Computed values

crystal & space group & method & density of states at the Fermi energy including spin-orbit interaction [per eV per atom] \\
\hline
Sr$_{3}$W$_{2}$N$_{6}$ & I4/mmm, No. 139 & r²SCAN & 0.10 \\